Calculated properties

1. the reaction Ti(CH3)2(NH3)Cp2* → Ti(CH3)2Cp2* + NH3* on N/Ti-terminated TiN(100): rev-vdW-DF2 titanium-nitrogen distance in the activated complex (bond being broken) 2.51 Å, modulus of the imaginary harmonic frequency of the transition structure on a rigid slab 482 cm⁻¹, total net Bader charge of the adsorbed species in the TS geometry -0.28 e, zero-point energy correction to the forward activation energy -0.04 eV
2. hydroxylated (001) face of monoclinic-phase HfO2 with bridge-bonded OH at an areal density of 7.6 nm⁻², band of the antisymmetric Hf-O stretch of O bonded to three Hf (the 3rd highest in wavenumber of 3 such; one mode per cell) at the reacting site before the step O-H* + (O)2HfCl2* → (O)3HfCl* + HCl (earlier: HfCl4 binds at O-H and loses Cl as HCl, then the grafted group loses Cl as HCl to another O-H; one surface proton had also moved), 1.1 nm² cell: rev-vdW-DF2 (remark: such values missed their lab check in r2SCAN+rVV10; less sure, as it couples to atoms that were held) ν̃_harm 583 cm⁻¹
3. OH-bearing a-SiO2 + 0.7 HCl(ads)/nm² in a rearranged geometry, reaction HCl(g) → HCl(surface, split or whole), 1.45 nm² cell: r2SCAN+rVV10 (remark: not checked against measurements; a rebuilt layer, which a real surface needn't reach; one patch of a glass that a learned potential made) mean reaction energy between zero coverage and this coverage -0.67 eV
4. the reaction CH3CH2OH* → CH2CH2OH* + H* on Rh(111) precovered with 3.0 CH2CHCH2 per nm², 1.01 nm² cell: harmonic transition-state theory on RPBE//rev-vdW-DF2 log10 of the reverse reaction rate per site in s⁻¹ at unit coverages and 300 °C 6.4
5. (2×2)-O/Ru(0001) (0.25 ML, hcp hollow), C atom (in C13H17HfO; bonded to H, 2 C and Hf; one of 8 alike) of reacted Hf(MeCp)2Me(OMe) (split into C13H17HfO (on O) and CH3 (on Ru)), coverage 0.57 per nm²: r2SCAN on r2SCAN+rVV10 geometries (remark: other products may be lower; a charge-transfer final state, so the main line may lie higher) final-state partial charge on C from Bader analysis, including the charge of the core hole -1.31 e, number of electrons gained by the adsorbate on core-hole formation from Bader analysis, which overestimates the charge transfer 0.44
6. Si2CN4 (Aea2), Se on N's site, on the 8b site with 1 C neighbours at a mean 1.21 Å: DFT-HSE06 (remark: this method missed its lab check on levels) emission linewidth at room temperature for electron capture by the +1 charge state 0.96 eV
7. substitutional Si on the Al site at the Σ5(210)[001] symmetric tilt grain boundary of CsCl-type NiAl, 5.45 solute atoms per nm²: r2SCAN + Landauer transport (remark: this method missed its lab check on pure metals' clean boundaries; may not be converged) solute contribution to the specific grain boundary resistance 0.132 fΩ m², RA product 0.949 fΩ m², ⟨R⟩, average electron reflection probability 49.1 %, specific Landauer conductance (per unit area) 0.5174 ×10¹⁵ S/m²
8. trimolybdenum silicide (Mo3Si) (Pm-3n), interstitial S (S_{i}) diffusion, under 1 bar of S2, as if the solution stayed dilute and no compound formed: RPBE + harmonic transition-state theory on rescaled r2SCAN geometries and vibrations (remark: not checked against measurements) common logarithm of the permeability coefficient in atoms per metre per second at 100 °C -54.4, common logarithm of the permeability coefficient in atoms per metre per second at 400 °C -22.1, common logarithm of the permeability coefficient in atoms per metre per second at 800 °C -7.2
9. 4H-SiC (P63mc), Cl on C's site next to Ti on Si's site, 4H polytype, charge +2, spin 1/2, on the quasi-cubic site of C and the quasi-cubic site of Si, about Cs symmetry, nucleus: Si with 4 C at 1.82 to 1.91 Å, 3.23 Å from the atom with the most spin, mean of 2 alike: r2SCAN on HSE06 geometries spin density integrated over the atom's Voronoi cell 0.006 electrons
10. aqueous conversion of [RuO2(C6H6O7)(H2O)] (trigonal bipyramidal, triplet, ligand bound by 1 alcohol O and 1 carboxyl O, protonated at carboxyl O ×2) to [RuO(C6H6O7)(OH)2(H2O)] (octahedral, singlet, ligand bound by 1 alcohol O and 1 carboxyl O, protonated at carboxyl O ×2), balanced by liquid water; ligand, in any protonation state: citrate: PBE0-D3(BJ)/SMD//B3LYP-D4 with no outer waters (remark: not checked against measurements) standard Gibbs energy change at 25 °C 25.7 kJ/mol
11. SiI3OCH3* → CH3O* + SiI3* on the Si-terminated HfSi(210) surface (b < c < a): RPBE//rev-vdW-DF2 (remark: not checked against measurements; an adsorbate has partly split) energy of reaction with all species adsorbed separately -0.57 eV
12. aqueous In–N cleavage intermediate of InF2(H2O)-NHIn(OH)2(H2O) (cluster model for InN) with HCl as the attacking reagent, 3 further explicit waters, etchant at 1 mol/L, its parts already together, a path on which the metal first binds the new group; at this point: with the bond whole and a new group other than water on the metal: B3LYP-D4/C-PCM In–N distance to the leaving group 2.206 Å, internuclear separation R(In–Cl) of the new bond 2.479 Å, ∠(new bond, bond to LG) 98 degrees
13. the gas-phase dissociation NbCl5(OMe2)⁻ → NbCl4(OMe2) + Cl⁻: ωB97M-V//ωB97X-D3(BJ) (remark: not checked against measurements) ΔE of dissociation at 0 K 2.27 eV
14. MgZn7Se8 (F-43m), B on Zn's site, an ordered alloy, on the 24g site with 4 Se neighbours at a mean 2.46 Å, with the pure elements as reservoirs: r2SCAN with HSE06 band edges (remark: not checked against measurements) E_form (EF at midgap) 2.63 eV, preferred defect charge q with the electron chemical potential at mid-gap 1 e
15. Si2Cl6* → SiCl2SiCl3* + Cl* step on Si-terminated NbSi2(10-12) at a N(CH3)2 precoverage of 3.3 nm⁻², 1.53 nm² cell: harmonic transition-state theory on rev-vdW-DF2 (remark: this method missed its lab check on clean surfaces' barriers; the layer rearranges into a higher form than its reference, and a lower one may exist; the search may have missed a lower arrangement of the layer; getting through the layer probably has a higher barrier; may be too fast, as any rise to the separated fragments isn't counted) log10 of the reactive sticking probability at 300 °C, assuming no blocking by the layer -0.6
16. HZO (HfZrO4) (Pc), O_{i}–O_{i} center, polar orthorhombic phase, Hf and Zr in alternate (001) planes, charge +2, at a 3-fold site of O, C1 symmetry, local vibrational mode: the highest of 3, mainly a stretch of O-O: HSE06 at r2SCAN's lattice (remark: its lab check passed, but had no case like this; the structure may be metastable in r2SCAN) harmonic wavenumber for a supercell of 96 lattice sites with single-k-point sampling 1039 cm⁻¹
17. gas-phase reaction Mg(OMe)2 + NH3 → Mg(NH2)(OMe) + MeOH: transition-state theory on r2SCAN-D4//PBE0-D3(BJ) (remark: not checked against measurements; the saddle lies below the separated products; the reactants first form a complex; the barrier from the reactants' complex may be much higher) log10 of the reaction frequency per molecule (s⁻¹) in 100 Pa of co-reactant at 200 °C 1.7, log10 of the reaction frequency per molecule (s⁻¹) in 100 Pa of co-reactant at 300 °C 2.9, log10 of the reaction frequency per molecule (s⁻¹) in 100 Pa of co-reactant at 400 °C 3.7
18. rutile tin dioxide, Zn_{Sn}–Nb_{Sn} center, in its lowest form at each charge: DD-r2SCAN (remark: the supercell may bias an open shell's anisotropy; not checked against measurements) strain derivative of the defect formation energy, dE_f/dε, for biaxial tension in the (001) plane, q = +1, EF at the VBM -37 meV/%, strain derivative of the defect formation energy for uniaxial stress along [100] (tensile strain positive), charge state +1, EF at the VBM, minimum over defect orientations -12 meV/%, strain coefficient of the formation energy (tension positive) for uniaxial loading along [100] with free lateral relaxation, most positive over orientations, charge +1, Fermi level at EV -2 meV/%
19. gas-phase dissociative electron attachment e⁻ + Zr(NMe2)3(O2CH) → Zr(NMe2)3 + O2CH⁻: ωB97M-V//ωB97X-D3(BJ) (remark: not checked against measurements) thermodynamic threshold energy at 0 K 2.28 eV
20. chromium disilicide (CrSi2) (P6_222), cleavage fracture on (0001) planes, C40 structure, cut between atomic planes 2.10 Å apart, with Cr and Si outermost on both sides: DFT-r2SCAN max. atomic magnetic moment (rigid cleavage, fully separated) 2.03 μ_B
21. α-Al2O3(0001) hydroxylated to 15.3 bridging OH/nm², reaction O-Ta(NMe2)4* + H2O → O-Ta(NMe2)3(OH)* + HNMe2 (co-reactant's ligand exchange; following O-H* + Ta(NMe2)5 → O-Ta(NMe2)4* + HNMe2; the grafted Ta is bonded to one O of the surface), 1.37 nm² cell: rev-vdW-DF2//r2SCAN+rVV10 (remark: r2SCAN+rVV10 missed its lab check on barriers; a higher saddle may lie on the way) reaction barrier with respect to the adsorbed initial state 0.67 eV, ΔE‡ relative to separated reactants 0.05 eV, transition-state energy relative to the adsorbed products 1.24 eV
22. Zr(NMe2)4 adsorbed on Si0.5Ge0.5(100)-(2×1), with one Cl on each dimer atom, coverage 0.82 per nm², intact: RPBE-D3//r2SCAN+rVV10 (remark: not checked against measurements; the gap nearly closes, so it's sensitive to the cell and method; one random arrangement of the alloy; at best metastable, as a reacted form is lower in r2SCAN+rVV10) E_ads (negative for stable adsorption) -0.58 eV
23. wurtzite GaN (P63mc), Ru on Ga's site, charge -1, spin 2, about Cs symmetry, nucleus: Ru with 4 N at 2.13 to 2.16 Å, part of the defect and with the most spin: PBEsol on HSE06 geometries (remark: transition-metal guests' couplings missed their lab check; the ground state is unsure; the orbital term is left out, and may be large) A_iso(¹⁰¹Ru) 35.2 MHz, axial component b of the ¹⁰¹Ru hyperfine tensor (A∥ = A_iso + 2b) -8.47 MHz
24. SiH3N(CH3)2* scission to SiH2N(CH3)2* + H* on Si-terminated CoSi2 (111) precovered by 4.0 C5H5 (Cp) nm⁻², 1.49 nm² cell: harmonic transition-state theory on RPBE//rev-vdW-DF2 (remark: an adsorbed state may be short-lived; the layer has a lower arrangement that the search missed; the saddle has no imaginary mode on a rigid slab; the layer rearranges into a higher form than its reference, and a lower one may exist; may be too fast, as any rise to the separated fragments isn't counted; the reactant is unbound in this method, so this means little) log10 of the forward rate coefficient in s⁻¹ at 200 °C -9.8, log10 of the forward rate coefficient in s⁻¹ at 300 °C -6.2, log10 of the forward rate coefficient in s⁻¹ at 400 °C -3.8
25. trivalent silicon defect bonded to three carbon atoms near the interface of SiO2 on the polar faces of 4H-SiC, 0.8 Å into the 4H-SiC from interface 1, the Si face, (0001), of 4H-SiC against SiO2, total charge 0, reaction: Si-H + H′2 → Si-H′ + HH′: r2SCAN + harmonic transition-state theory (remark: one path at one site in one model; an end point may not be fully relaxed; the reactants have a lower arrangement; only H's modes are counted; no tunnelling; the same calculation in HSE06 missed its lab check) kf,H/kf,D at 125 °C 2.4, kf,H/kf,D at 400 °C 2.0
26. interstitial hydrogen near the interfaces of SiO2 with the two polar faces of Al0.25Ga0.75N, 3.4 Å into the Al0.25Ga0.75N from interface 1, the metal face, (0001), of Al0.25Ga0.75N against SiO2, bonded to 1 N at charge +1, bonded to 2 Al + 1 Ga at charge -1: DFT-HSE06 (remark: one site in one model; its depth differs with its charge) net spin moment, q = +1 0.00 μ_B, nearest-neighbour distance of the H atom (H–N), q = +1 1.014 Å, atomic charge of H in the intrinsic atomic orbital basis, charge state +1 0.25 e
27. non-crystalline In–Ga–Zn oxide with [In]:[Ga]:[Zn] = 3:2:1, O atom (bonded to 3 In and 1 Ga; 3.88 Å from the defect) at interstitial H (charge +1; as a hydroxyl; nearest metals Zn at 2.3 Å, In at 2.4 Å, In at 2.6 Å, In at 2.7 Å and In at 3.5 Å): DFT-r2SCAN (remark: such values missed their lab check; a learned potential made the glass) ¹⁷O QCC (C_Q) 3.37 MHz, electric field gradient asymmetry parameter 0.67
28. monoclinic (P21/c) Hf0.5Zr0.5O2 with Mg on 6.25% of the cation sites and compensating vacancies on 3.12% of the O sites, clamped to the polar phase's (001) plane at +2% biaxial strain, in its own lowest orientation, one quasi-random Hf15Zr15Mg2O62 cell: HSE06 on r2SCAN+rVV10 geometries (remark: not checked against measurements) E_HOMO − E_HOMO(polar Pca2_1 film), anion-aligned -0.01 eV, CBM relative to the polar Pca21 film's CBM, anion-aligned -0.08 eV
29. amorphous La2O3 on amorphous HfO2, O atom (bonded to 5 La at 2.37 to 2.90 Å; 6.0 Å from the defect's centre; 5.0 Å into the amorphous La2O3 from the other interface) at an O vacancy (charge 0; 3.5 Å into the amorphous La2O3 from the interface) in a stack: HSE06 ΔSCF (remark: atoms' shifts narrowly missed their lab check; one small model of the interface; includes a wider rearrangement of the stack; atoms move off their sites; the atoms were relaxed in a higher electronic state) O 1s binding energy shift with respect to the same atom without the defect 0.10 eV
30. AlH(CH3) on Al-terminated Al3Ta(110) with 5.7 I atoms per nm² preadsorbed, 1.4 nm² cell: optB88-vdW//rev-vdW-DF2 (remark: the same calculation in rev-vdW-DF2 missed its lab check on clean surfaces; the layer rearranges into a higher form than its reference, and a lower one may exist; an adsorbed state may be short-lived) formation energy with respect to solid Al and gas-phase CH4 -0.29 eV, change in adsorption energy relative to the clean surface (positive = weaker binding) -0.24 eV
31. partially F-terminated AlN(0001) (three F to every four top Al atoms), surface Al atom (bonded to 3 N, and to S of the adsorbate; 1.8 Å below the adsorbate-free surface's top heavy atom) beside intact adsorbed EtSH, coverage 1.00 per nm²: PBEsol ΔSCF on r2SCAN+rVV10 geometries (remark: its lab check passed, but had no case like this; the slab has an unscreened polarization field; the slab's own field lowers the top's lines by roughly 0.55 eV against the substrate's; its calibration, in a metal, may not carry over; a bond of the surface opens) Al 2p3/2 core ionization energy (relative to the vacuum level of the surface with no adsorbate, calibrated using one experimental peak) 79.91 eV
32. a single Ti adatom on monolayer MoS2 under 1.5% of biaxial tension: r2SCAN+rVV10 (remark: this method missed its lab check on metal adatoms; the adatom is metastable, as it's lower once it enters or rearranges the surface; functionals disagree on its spin) adatom binding energy relative to the free atom (negative = bound) -2.541 eV